Within rev-vdW-DF2, the band of the O-H stretch of hydrogen-bonded OH bonded to Si (the 2nd highest in wavenumber of 3 such; one mode per cell) at the reacting site after the step O-H* + SiMe3(NMe2) → O-SiMe2(NMe2)* + CH4 on a-SiO2 with 4.1 surface OH sites per nm² (1.5 nm² per periodic cell) (remark: not checked against measurements; one small patch, and a learned potential made the glass; the product may have lower forms) is found to have an infrared intensity (per cell, field normal to the surface) of 0.9 km/mol.